Simulation summary

Calculations on Cs3AlGa2Bi3H3 in R3 with HISS+SOC (remark: doubtful: the reference from which the result counts may be unsound) yield an energy of mixing ΔE_mix (reference states: CsGaBiH and CsAlBiH, both in space group P3m1) of 3.080 meV/atom.
With HSE06 hybrid DFT, we obtain for Cs3Al2GaBi3H3 in R3 an energy of mixing ΔE_mix (reference states: CsGaBiH and CsAlBiH, both in space group P3m1) of 1.344 meV/atom.